DFT (r2SCAN) predicts that V<sub>Te</sub>–V<sub>Te</sub> in zinc-blende CdTe in F-43m (in its lowest form at each charge) (remark: the pair may not be bound; not checked against measurements) has a lowest principal value of the elastic dipole (positive if it expands the crystal) (charge +4, Fermi level at the valence band top) of 21.0 eV, a middle principal value of the elastic dipole (positive if it expands the crystal) (charge +4, Fermi level at the valence band top) of 21.6 eV and a highest principal value of the elastic dipole (positive if it expands the crystal) (charge +4, Fermi level at the valence band top) of 21.8 eV.
DD-r²SCAN gives Hf<sub>Al</sub>–Hf<sub>Al</sub> in sapphire (Al<sub>2</sub>O<sub>3</sub>) (in its lowest form at each charge) (remark: the spin is unsure; the supercell may bias an open shell's anisotropy; not checked against measurements) a lowest principal value of the elastic dipole (positive if it expands the crystal) (charge 0) of 31.2 eV, a middle principal value of the elastic dipole (positive if it expands the crystal) (charge 0) of 38.5 eV and a highest principal value of the elastic dipole (positive if it expands the crystal) (charge 0) of 50.7 eV.
DD-r²SCAN predicts that Ta<sub>Hf</sub>–Al<sub>Hf</sub> in monoclinic HfO<sub>2</sub> in P2<sub>1</sub>/c (in its lowest form at each charge) (remark: not checked against measurements) has a lowest principal value of the elastic dipole (positive if it expands the crystal) (charge 0) of -20.3 eV, a middle principal value of the elastic dipole (positive if it expands the crystal) (charge 0) of -11.9 eV and a highest principal value of the elastic dipole (positive if it expands the crystal) (charge 0) of -6.0 eV.
DFT (r2SCAN) gives V<sub>Al</sub>–Sn<sub>Al</sub> in B3 AlAs (in the lowest form on its migration path) (remark: a rival form or path lies close; not checked against measurements) a lowest principal value of the elastic dipole (positive if it expands the crystal) (charge -2, Fermi level at the valence band top) of -1.6 eV, a middle principal value of the elastic dipole (positive if it expands the crystal) (charge -2, Fermi level at the valence band top) of -0.7 eV and a highest principal value of the elastic dipole (positive if it expands the crystal) (charge -2, Fermi level at the valence band top) of -0.2 eV.
DD-r²SCAN predicts that Ga on As's site next to Si on As's site in zinc-blende GaAs in F-43m (in its lowest form at each charge) has a lowest principal value of the elastic dipole (positive if it expands the crystal) (charge -1, Fermi level at the valence band top) of -4.5 eV, a middle principal value of the elastic dipole (positive if it expands the crystal) (charge -1, Fermi level at the valence band top) of 5.8 eV and a highest principal value of the elastic dipole (positive if it expands the crystal) (charge -1, Fermi level at the valence band top) of 6.3 eV.
DD-r²SCAN gives C<sub>i</sub>–S<sub>C</sub> in 4H-SiC (in its lowest form at each charge) (remark: not checked against measurements) a lowest principal value of the elastic dipole (positive if it expands the crystal) (charge +1, Fermi level at the valence band top) of 12.5 eV, a middle principal value of the elastic dipole (positive if it expands the crystal) (charge +1, Fermi level at the valence band top) of 25.5 eV and a highest principal value of the elastic dipole (positive if it expands the crystal) (charge +1, Fermi level at the valence band top) of 54.5 eV.
DFT-PBEsol gives the point defect Ge<sub>i</sub> in zinc-blende BN (in the lowest form on its migration path) (remark: not checked against measurements) a lowest principal value of the elastic dipole (positive if it expands the crystal) (charge 0) of 31.7 eV, a middle principal value of the elastic dipole (positive if it expands the crystal) (charge 0) of 46.4 eV and a highest principal value of the elastic dipole (positive if it expands the crystal) (charge 0) of 73.7 eV.
DFT (r2SCAN) predicts that As on C's site next to Be on C's site in C in Fd-3m (in its lowest form at each charge) has a lowest principal value of the elastic dipole (positive if it expands the crystal) (charge 0) of 22.6 eV, a middle principal value of the elastic dipole (positive if it expands the crystal) (charge 0) of 43.9 eV and a highest principal value of the elastic dipole (positive if it expands the crystal) (charge 0) of 43.9 eV.
DFT (r2SCAN) gives Ni<sub>i</sub>–S<sub>Si</sub> in diamond cubic Si in Fd-3m (in its lowest form at each charge) a lowest principal value of the elastic dipole (positive if it expands the crystal) (charge 0) of -4.6 eV, a middle principal value of the elastic dipole (positive if it expands the crystal) (charge 0) of -4.3 eV and a highest principal value of the elastic dipole (positive if it expands the crystal) (charge 0) of 14.6 eV.
HSEsol predicts that Cu<sub>i</sub>–C<sub>O</sub> in α-quartz SiO<sub>2</sub> (in its lowest form at each charge) (remark: the spin is unsure; the supercell may bias an open shell's anisotropy; not checked against measurements) has a lowest principal value of the elastic dipole (positive if it expands the crystal) (charge +1, Fermi level at the valence band top) of 1.4 eV, a middle principal value of the elastic dipole (positive if it expands the crystal) (charge +1, Fermi level at the valence band top) of 1.6 eV and a highest principal value of the elastic dipole (positive if it expands the crystal) (charge +1, Fermi level at the valence band top) of 7.2 eV.
DFT-PBEsol gives the point defect B<sub>i</sub> in wurtzite BeO (in the lowest form on its migration path) (remark: depends on the cell's size; not checked against measurements) a lowest principal value of the elastic dipole (positive if it expands the crystal) (charge +3, Fermi level at the valence band top) of 0.3 eV, a middle principal value of the elastic dipole (positive if it expands the crystal) (charge +3, Fermi level at the valence band top) of 3.5 eV and a highest principal value of the elastic dipole (positive if it expands the crystal) (charge +3, Fermi level at the valence band top) of 22.1 eV.
hybrid DFT (HSE06) predicts that S on P's site next to a vacancy of Ga in zinc-blende GaP in F-43m (in its lowest form at each charge) (remark: the spin is unsure; not checked against measurements) has a lowest principal value of the elastic dipole (positive if it expands the crystal) (charge 0) of -6.9 eV, a middle principal value of the elastic dipole (positive if it expands the crystal) (charge 0) of -6.9 eV and a highest principal value of the elastic dipole (positive if it expands the crystal) (charge 0) of 1.2 eV.